{"formula": "bare RuAl(110)", "case": "C atom (bonded to 2 H, C and Ru, and to Ru of the surface) of intact adsorbed (2,4-dimethylpentadienyl)(ethylcyclopentadienyl)ruthenium, coverage 1.00 per nm²", "xc": "r²SCAN on r²SCAN+rVV10 geometries", "remark": "partly dissociated, with a bond stretched by over 18%", "ground-state partial charge on C from Bader analysis [e]": -0.32, "Bader charge of C with the core hole (hole charge included) [e]": -1.16, "adsorbate's uptake of Bader electrons in response to core ionisation (overstates the charge transfer)": 0.85}
{"formula": "4H-SiC", "case": "Rh_{Si}, 4H polytype, charge -2, spin 3/2, on the hexagonal site of Si, about C3v symmetry, nucleus: C with 3 Si at 1.82 Å and 1 Rh at 2.07 Å, 2.07 Å from the atom with the most spin, mean of 3 alike", "xc": "r²SCAN on HSE06 geometries", "net unpaired spin inside the atomic Voronoi polyhedron [electrons]": 0.193}
{"formula": "gaseous Ru(thd)3", "case": "from the crystal with space group C2/c, 4 formula units per primitive cell, hypothetical packing copied from the Sc analogue, an ordered model of a disordered crystal", "xc": "rev-vdW-DF2", "total dipole moment [D]": 0.73, "average length of the Ru–O bonds [angstrom]": 1.995}
{"formula": "amorphous mixed oxide of indium, gallium and zinc in the atomic proportions 1:3:2", "case": "Zn atom (bonded to 4 O; 2.66 Å from the defect) at interstitial H (charge -1; as a hydroxyl; nearest metals Zn at 2.6 Å, Zn at 2.7 Å, Ga at 2.7 Å, In at 2.8 Å and Ga at 2.9 Å)", "xc": "HSE06 on r²SCAN geometries", "remark": "such values missed their lab check; a learned potential made the glass; metals trap two of the electrons, and in HSE06 such forms are almost never as stable as charge +1", "⁶⁷Zn quadrupole coupling constant (C_Q) [MHz]": 20.0}
{"formula": "Si(100)-(2×1) with the dangling bond of each dimer atom saturated by H", "case": "band of the antisymmetric N-C stretch of CH3 bonded to N (mixed with the rock of CH3 bonded to N; one mode per cell) at the reacting site after the step Si-H* + Mo(NtBu)2(NMe2)2 → Si-Mo(NtBu)2(NMe2)* + HNMe2, 1.2 nm² supercell", "xc": "PBEsol", "remark": "not checked against measurements; the product may have lower forms", "IR band intensity per simulation cell (electric field along the surface normal) [km/mol]": 0.0}
{"formula": "substrate-free ultrathin film of anatase-type TiO2 (parent space group I41/amd, (101) orientation, 6 cation layers)", "case": "2×1 in-plane supercell, bare slab, 1 Ca replacing Ti plus 1 O vacancy in a 39 Å² cell, dopants in the topmost cation layer", "xc": "PBEsol on r²SCAN+rVV10 geometries", "remark": "the same calculation in r2SCAN+rVV10 missed its lab check", "Ca segregation energy relative to the film center, negative when favorable [eV per Ca]": -0.960}
{"formula": "bare Ag(111)", "case": "ordered monolayer of the alkyne C6H10 (R-C≡CH → RCC* + ½ H2, R = butyl), 4.63 molecules per nm², 1 per cell", "xc": "optB88-vdW on rev-vdW-DF2 geometries", "remark": "this kind of calculation missed its lab check; such changes were mostly too negative; noisy by about 0.05 eV", "work function shift ΔΦ on coating [eV]": -1.52}
{"formula": "wurtzite GaN", "sg": "P63mc", "case": "Tc on Ga's site, charge +1, spin 1/2, about Cs symmetry, nucleus: Ga with 4 N at 1.94 to 1.97 Å, 3.28 Å from the atom with the most spin, mean of 2 alike", "xc": "DD-PBE0 on HSE06 geometries", "remark": "the isotropic part lacks core polarization", "isotropic hf interaction constant a of ⁶⁹Ga [MHz]": 6.50, "Ga-69 dipolar hyperfine constant A_dip (A∥ = A_iso + 2A_dip) [MHz]": 1.57}
{"formula": "EtOH adsorbed on Cu(100), with half a layer of Cl in fourfold hollows (c(2×2))", "case": "non-dissociative adsorption, θ = 0.99 nm⁻²", "xc": "r²SCAN+rVV10", "minimum nonbonded H(ads)···Cl(surf) distance [angstrom]": 2.71}
{"formula": "Ge4Se3S", "sg": "P-1", "case": "Te on Se's site, an ordered alloy, on the 2i site with 3 Ge neighbours at a mean 2.56 Å, with the pure elements as reservoirs", "xc": "HSE06", "remark": "not checked against measurements", "formation energy (E_F = E_g/2) [eV]": 0.52, "stable charge state q at midgap E_F [e]": 0.00, "defect formation energy of the 0 charge state for E_F at the valence band edge [eV]": 0.52}
{"formula": "α-Al2O3", "sg": "R-3c", "case": "Si_{Al}-Ge_{Al}, charge -1, spin 1/2, about C3 symmetry, nucleus: Al with 6 O at 1.87 to 2.07 Å, 2.87 Å from the atom with the most spin", "xc": "PBEsol on HSE06 geometries", "remark": "this charge is never the stable one", "quadrupole coupling constant C_Q(²⁷Al) [MHz]": 3.46, "net unpaired spin inside the atomic Voronoi polyhedron [electrons]": 0.066}
{"formula": "C(CH3)(SiH2)CHCHCHCH ring adsorbed on the silicon-terminated (210) face of HfSi (axes ordered b < c < a)", "xc": "rev-vdW-DF2", "remark": "this method missed its lab check", "formation energy w.r.t. CH4(g) + SiH4(g) + H2(g) [eV]": 4.93}
{"formula": "amorphous In-Ga-O with In:Ga = 1:5", "case": "O atom (bonded to 1 In and 2 Ga; 2.85 Å from the defect) (the lower in shift of 2 such) at an O vacancy holding two H (charge +2; as one H on metal and a hydroxyl; the missing O was bonded to 3 Ga; nearest metals Ga at 1.9 Å, Ga at 1.9 Å, Ga at 3.1 Å, Ga at 3.8 Å and Ga at 3.9 Å)", "xc": "r²SCAN", "remark": "not checked against measurements; a learned potential made the glass; without the cell's charged background, about 0.2 eV higher per unit of positive charge; with the core hole its sign may differ", "initial-state chemical shift of the O 1s binding energy from its mean in the defect-free film [eV]": -0.13, "change in the atom's initial-state O 1s binding energy on introducing the defect [eV]": 0.33}
{"formula": "reaction Co(Me-amd)2(g) + 2 SiH4(g) → CoSi2(s) + 2 CH3CHNCH3(g) + 2 HCN(g) + 5 H2(g)", "case": "Me-amd: N,N'-dimethylacetamidinate", "xc": "ωB97M-V with measured sublimation enthalpies and rev-vdW-DF2's formation energy of the solid", "remark": "this method missed its lab check", "enthalpy of reaction at 298 K [eV]": 0.33}
{"formula": "cleavage of Si3H8* into SiH3SiHSiH3* + H* on a NiSi2(111) slab terminated by Si and pre-covered by 1.7 PF3 per nm²", "case": "1.15 nm² surface supercell", "xc": "RPBE//rev-vdW-DF2", "remark": "an adsorbed state may be short-lived", "reverse activation barrier from the separately adsorbed products [eV]": 1.56}
{"formula": "(0001)-oriented beta-Si3N4 with surface concentrations of 6.0 NH2/nm2 and 6.0 NH/nm2", "case": "reaction N-H* + InCl3 → N-InCl2* + HCl (first ligand exchange), 1.50 nm² surface cell", "xc": "HSE06-D3(BJ)//r²SCAN+rVV10", "calculated thin-slab band gap with surface states for the starting surface [eV]": 4.14, "energy of the slab's highest occupied state with respect to vacuum prior to reaction [eV]": -4.86, "energy of the slab's lowest unoccupied state relative to the vacuum level before reaction [eV]": -0.72, "calculated final-state band gap E_g of the thin slab (with surface states, without any gas-phase product) [eV]": 4.39, "E_HOMO − E_vac of the slab after the reaction step with any gaseous product removed [eV]": -6.19, "slab LUMO energy relative to vacuum after the reaction step (any gaseous product removed) [eV]": -1.81}